DFT results

Compound	Symmetry	Functional	Remark	Result
monoclinic ordered Sn0.25Si0.25Ge0.5	Pm, monoclinic	GFN1-xTB (tight binding)	-	maximum zone-centre vibrational frequency of the computational cell 368.8 1/cm; E_mix (ref. SnGe3 and SnSi3, both R3m) -51.78 meV per atom
tetragonal LuSe4V	I41/a, tetragonal	GGA-PBEsol	doubtful: differences from other cells or methods may come from unequal k-meshes, smearings or other settings	maximum zone-centre vibrational frequency of the computational cell 337.9 1/cm
Hf3Ti3In2	C222	HSE	-	maximum zone-centre vibrational frequency of the computational cell 249.5 1/cm; E_mix (ref. Ti3In and Hf3In, both I4/mmm) 28.88 meV per atom
triclinic ordered GaAlTe0.5Se2.5	P1, triclinic	HSE	-	maximum zone-centre vibrational frequency of the computational cell 412.5 1/cm; E_mix (ref. GaAlSe3 and GaAlTe3, both Cc) 0.115 meV per atom
cubic perovskite AlLaO3	-	r²SCAN	-	maximum zone-centre vibrational frequency of the computational cell 786.8 1/cm
trigonal Cd8OS7	P3m1, trigonal	GGA-PBEsol	-	maximum zone-centre vibrational frequency of the computational cell 390.5 1/cm; E_mix (ref. CdS and CdO, both P63mc) 19.73 meV per atom
NaBeAs	P63/mmc	r²SCAN	-	maximum zone-centre vibrational frequency of the computational cell 611.9 1/cm
orthorhombic GeSe	Pmmn, orthorhombic	rVV10	-	maximum zone-centre vibrational frequency of the computational cell 108.8 1/cm